crystal & case & method & remark & log₁₀(D/m² s⁻¹) at 25 °C & log₁₀(D/m² s⁻¹) at 100 °C & log₁₀(D/m² s⁻¹) at 400 °C \\
\hline
one fluorine atom introduced into the amorphous W64B20N16 structure & average over structural realizations, tunnelling omitted & r2SCAN + harmonic transition-state theory & not checked against measurements; a site's energy may be too low, if the glass itself settled; a most stable site has a host atom moved to another place, and a lower one may have been missed; one hop may have a higher saddle; a cell of the glass isn't fully settled; the settled glass's own saddles weren't calculated, which makes the barrier unsure; an unconverged hop may be higher; leaves out a cell with no converged saddle; for H in metallic glasses such barriers are mostly above the measured ones; a learned potential made the glass; may be off by several orders of magnitude & -63.9 & -52.4 & -32.2 \\